Within revPBE, O<sub>6</sub>PbSrTi<sub>2</sub> (P4/mmm) (remark: doubtful) is found to have an electron effective mass m* of 0.64 mₑ.
Within r2SCAN meta-GGA, C<sub>4</sub>TaZr<sub>5</sub> (P3m1) (at 4.5 GPa) is found to have a unit cell dimension a of 3.269 Å, a c-axis lattice parameter of 16.18 Å, a density of 7.595 g/cm³, an avg. NN distance r<sub>NN</sub> of 2.237 Å, a d<sub>min</sub>(Zr–first shell) of 2.225 Å and a distance from zirconium to the furthest atom in its first coordination sphere of 2.388 Å.
ScIn2AlO6 (Cm) was studied in MACE-MPA-0 (machine-learned potential), where its volume equals 13.1 Å^3/atom.
cubic LiLaHfTiO6 (F-43m) (at 5 GPa) was studied in DFT (PBE) (remark: doubtful), where its electron effective mass m* equals 0.64 mₑ.
FeNbO<sub>2</sub>Se<sub>2</sub> (P2/m) (magnetic ordering: ferromagnetic) was studied in rev-vdW-DF2, where its volume equals 16.2 Å^3/atom.
MgO<sub>4</sub>S (Cmcm) (+1.8% shear deformation between [010] and [100]) was studied in CHGNet 0.3.0 (machine-learned potential), where its energy difference ΔE with respect to the unstrained lattice equals 0.516 meV/atom and its shear stress equals 0.727 GPa.
LaScBi2O6 (R3) was studied in GW (G0W0@PBE), where its computed E<sub>g</sub> equals 3.95 eV.
Within DFT-LDA, BiRh<sub>2</sub> (Fm-3m) is found to have a formation energy from the elements of 0.15 eV per atom.